Simulation summary

At the HSE06 on r2SCAN+rVV10 geometries level, Sr-substituted polar orthorhombic ZrO2 with Sr on 6.25% of cation sites and 3.12% of the O sites vacant to compensate it ((001) film at 0% biaxial strain, one quasi-random Zr30Sr2O62 cell, uniform polarization reversal with oxygen crossing the cation planes, through Pbcm) (remark: not checked against measurements) shows an activation barrier for ferroelectric switching of 145.6 meV per formula unit.

At the DFT-r2SCAN level, an O atom (bonded to 2 In and 1 Zn; to 3 In and 1 Zn without the defect; 3.30 Å from the defect) at an O vacancy (charge 0; the missing O was bonded to 1 In and 3 Zn; nearest metals In at 1.5 Å, Zn at 1.9 Å, Zn at 2.2 Å, Zn at 2.9 Å and Zn at 3.3 Å) in amorphous In-Zn-O with In:Zn = 1:1 (remark: such values missed their lab check; a learned potential made the glass; the sign means little, as η is near 1) shows a C_Q (e²qQ/h) of ¹⁷O of -3.12 MHz and an asymmetry parameter of the nuclear quadrupole interaction of 0.91.

At the rev-vdW-DF2 level, surface AlH(CH3)2 splitting into AlH(CH3) and CH3, all adsorbed, on Al/Co-terminated CoAl(110) precovered with 3.3 CH2CHCH2 per nm² (0.91 nm² cell) (remark: this method missed its lab check on clean surfaces' barriers; the saddle has no imaginary mode on a rigid slab; the barrier may be too low, as DFT didn't follow the whole path) shows a barrier height from the adsorbed reactant to the transition state of 1.11 eV, an Ea of the reverse step, with the products adsorbed apart as the reference of 1.84 eV and a transition-state energy referenced to the vapour-phase reactant of -1.28 eV.

According to RPBE ΔSCF on r2SCAN+rVV10 geometries, an O atom (bonded to C and Hf, and to Cu of the surface; one of 2 alike) of intact adsorbed Hf(OtBu)4 on bare Cu(111) surface (coverage 0.67 per nm²) (remark: its lab check passed, but had no case like this) has an EB(O 1s) (EF = 0, calibrated to one experimental line) of 530.66 eV.

At the r2SCAN+rVV10 level, a ferroelectric Pca2_1 Hf0.5Zr0.5O2(001) film sandwiched between Mo(110) electrodes under short-circuit conditions (8 cation planes thick, ordered alloy, bcc Mo strained to fit the film, single domain, polarization counted from cubic fluorite, with In in place of all the outermost cations and 1/2 O removed for each outermost cation at its top interface, polarized away from the top interface, at the interface that the polarization points away from) (remark: not checked against measurements; an interface reacted; the film reconstructed here) shows a surface density of contacts between the film's O and the electrode's Mo of 15.1 per nm², a min. contact length (film O to electrode Mo) of 2.03 Å, an interatomic distance averaged over O(film)···Mo(electrode) contacts of 2.10 Å, a surface density of contacts between the film's In and the electrode's Mo of 18.9 per nm², a min. contact length (film In to electrode Mo) of 2.85 Å and an interatomic distance averaged over In(film)···Mo(electrode) contacts of 3.10 Å.

At the DFT-r2SCAN level, Ti substituting for Ni in amorphous Ni55W45 (mean over sites) (remark: not checked against measurements; a learned potential made the glass; only 1 site gave a value; sites were chosen for an easy hop of the host's atom) shows a barrier to jump into a neighbouring Ni vacancy of 0.07 eV.

According to PBEsol on rescaled r2SCAN geometries, interstitial Ar in RhAl (Pm-3m) (most stable site, Ar next to 2 Al and 4 Rh, Ar taken from Ar gas) (remark: not checked against measurements; the small cell strains the interstitial, raising its energy) has an energy of solution ΔE_sol (ZPE not included) of 12.59 eV and a zero-point-corrected dissolution energy (zero-point term from r²SCAN) of 12.65 eV.

According to r2SCAN+rVV10, a neutral C atom on Si's site in clean Si(001)-2×1, strained by +3.0% in its plane (2.51 nm² cell) (remark: a bare dimer is flat rather than buckled in some state; on this stretched face a flat dimer may be lower) has a Hirshfeld charge of the C atom (in the sixth atomic layer) of -0.25 e and a Hirshfeld charge of the C atom (in the ninth atomic layer) of -0.25 e.

At the DFT-HSE06 level, a Si vacancy near the interface of pseudomorphic Si0.5Ge0.5 on Si(001) (7.5 Å into the Si from interface 1, at a site bonded to 4 Si, Fermi level at the VBM of Si0.5Ge0.5, against Si) (remark: one site in one model; not checked against measurements) shows an E_form(q = +2) of 4.96 eV, an E_form(q = +1) of 4.55 eV, an E_form(q = 0) of 4.19 eV, an E_form(q = -1) of 4.41 eV and an E_form(q = -2) of 4.77 eV.

At the r2SCAN+rVV10 level, polar orthorhombic (Pca21) HfO2 with La on 6.25% of the cation sites and compensating vacancies on 1.56% of the O sites ((111) film at -1% biaxial strain, one quasi-random Hf30La2O63 cell, lowest unconstrained path found for polarization reversal in 32 formula units) shows a VTS per cation of 33.52 Å^3 and a calculated band gap (at the transition state) of 4.0 eV.

According to HSE06 ΔSCF on r2SCAN+rVV10 geometries, a C atom (bonded to 3 F and C; C-F 1.32 to 1.38 Å, C-C 1.56 Å) of intact adsorbed hexafluoroacetylacetone (enol) on hydroxylated monoclinic HfO2(001), with 7.6 bridging OH per nm² (coverage 0.95 per nm²) (remark: not checked against measurements; at best metastable, as a reacted form is lower) has a C 1s core-electron binding energy shift (ΔCEBE) relative to isolated Hhfac (C attached to 3 F and C, bonds to non-H atoms of 1.32, 1.34, 1.35 and 1.54 Å) of -0.96 eV.

At the transition-state theory with Eckart tunneling on PW6B95-D3(BJ)//ωB97X-D3(BJ) level, the gas-phase reaction Ru(C2H5)Cp(CO)2 + Si(NH2)(OSiH3)3 → Ru(NH2)Cp(CO)2 + Si(OSiH3)3(CH2CH3) (second reactant: a molecular model of an amino group on oxide; surface modeled: silicon oxynitride) (remark: not checked against measurements; part of the path wasn't followed, so the barrier may be higher) shows a log10 of the high-pressure-limit rate constant (cm³ molecule⁻¹ s⁻¹) at 100 °C of -51.1, a log10 of the high-pressure-limit rate constant (cm³ molecule⁻¹ s⁻¹) at 200 °C of -44.1, a log10 of the high-pressure-limit rate constant (cm³ molecule⁻¹ s⁻¹) at 300 °C of -39.6 and a log10 of the high-pressure-limit rate constant (cm³ molecule⁻¹ s⁻¹) at 400 °C of -36.4.

At the r2SCAN with semicore states level, a Zn atom (bonded to 5 O at 1.97 to 2.30 Å) in amorphous Ga-Zn-O with Ga:Zn = 1:2 (defect-free, quenched sample 5) (remark: such values missed their lab check; a learned potential made the glass) shows a zinc-67 quadrupolar coupling C_Q of -15.4 MHz.

At the HISS level, O_i in a-InGaZnO4 (quench rate 270 K/ps) (at a site where it rests at charge 0 as a peroxide ion, with O bonded to In at 2.15 Å, In at 2.21 Å, Zn at 2.36 Å, and O bonded to Zn at 1.99 Å, Zn at 2.12 Å, Fermi level at the conduction band minimum, against ½O2) (remark: a learned potential made the glass; not checked against measurements, and a related check on crystals missed; one site in one model) shows an E_form, charge state 0 of 0.76 eV and an E_form, charge state -2 of -1.76 eV.

According to HSE06 at r2SCAN's lattice, P substituting for Si (P_Si) in zircon-type ZrSiO4 (charge +1, D2d symmetry, local vibrational mode: the only one) (remark: its lab check passed, but had no case like this; may lie within the host's longitudinal optical band) has a harmonic frequency ω of 1139 cm⁻¹.

According to r2SCAN+rVV10, one N guest atom on free-standing monolayer 1H-MoS2 in which one S of the top face is swapped for O (at its deepest site) (remark: bonds of the sheet break open) has a calculated Γ-point energy gap Eg in a supercell with 81 sheet atoms of 0.81 eV.

At the TASK on r2SCAN+rVV10 geometries level, a zero-bias junction of FE Hf0.5Zr0.5O2(001) (Pca2_1) with B-terminated ZrB2(0001) on both sides (8 cation planes thick, ordered alloy, AlB2-type ZrB2 strained to fit the film, abrupt single-domain model, polarization counted from cubic fluorite) (remark: the same calculation in HSE06 missed its lab check) shows a hole Schottky barrier height with polarization pointing toward the interface of 2.30 eV.

At the DFT-HSE06 level, the O-vacancy pair (O_N–v_B) in zinc blende boron nitride (charge +1, spin 3/2, about C3v symmetry) (remark: a state with opposed spins is lower; not HSE06's ground state) shows a total boron spin population of -0.03 electrons, a total nitrogen spin population of 2.98 electrons and a total oxygen spin population of 0.06 electrons.

According to HSE06 ΔSCF on r2SCAN+rVV10 geometries, a surface In atom (bonded to 3 As, and to O of the adsorbate; 0.6 Å below the adsorbate-free surface's top heavy atom; one of 2 alike) beside the adsorbed product of the step MoO2Cl2 → MoO2Cl* + Cl* on bare (110) face of InAs (coverage 0.64 per nm²) (remark: its lab check passed, but had no case like this; its calibration, in a metal, may not carry over; the product may have lower forms) has an In 3d5/2 binding energy (referenced to the vacuum level of the adsorbate-free surface, calibrated to one measured line) of 449.08 eV.

According to HSE06 (relaxed in HSE06) + transition-state theory with r2SCAN prefactors, V_O defect in amorphous In-Zn oxide, In/Zn = 5/1 (174-atom sample no. 3) (remark: a learned potential made the glass; not checked against measurements; corrected for the glass's own relaxation) has a log10 of the diffusion pre-exponential factor D0 in cm²/s, charge state +2, 100 to 400 °C of -0.3.

At the DD-PBE0 on HSE06 geometries level, C on O's site next to Si on Zr's site in monoclinic ZrO2 (P21/c) (charge +3, spin 1/2, on the O site with 3 Zr at a mean 2.09 Å, about C1 symmetry, nucleus: Zr with 6 O at 2.02 to 2.26 Å and 1 C at 2.73 Å, 2.73 Å from the atom with the most spin) shows a CQ(⁹¹Zr) of 53.5 MHz and a spin density integrated over the atom's Voronoi cell of 0.083 electrons.

According to r2SCAN ΔSCF on HSE06 geometries, a Ga atom (bonded to 1 O at 1.89 Å and 3 N at 1.94 to 1.96 Å; 2.6 Å from the defect's centre; 0.9 Å into the GaN from the interface at the Ga face (0001) of GaN) at interstitial H (charge -1; 2.7 Å into the GaN from the interface at the Ga face (0001) of GaN) in a stack of Al2O3 on (0001)-oriented GaN (remark: atoms' shifts narrowly missed their lab check; one small model of the interface; the glass has partly ordered) has a Ga 2p BE shift vs. the same atom without the defect of -0.38 eV.

At the LDA on r2SCAN+rVV10 geometries level, an unsupported 6-cation-layer ZrO2 (-111) slab cleaved from the monoclinic P21/c phase (with 2 H2O taken up on each face, doped with 1 Al for Zr and 1 interstitial H per 44 Å² cell, dopants in the outermost cation layer) (remark: not checked against measurements) shows an Al dopant formation energy with α-Al2O3 and H2O as sources and monoclinic ZrO2 as sink of -0.099 eV per Al.

At the r2SCAN with semicore states level, an O atom (bonded to 1 In and 2 Ga at 1.87 to 2.06 Å) in amorphous In-Ga-Zn oxide (In:Ga:Zn = 1:4:1) (defect-free, quenched sample 4) (remark: such values missed their lab check; a learned potential made the glass) shows a C_Q (e²qQ/h) of ¹⁷O of 4.08 MHz.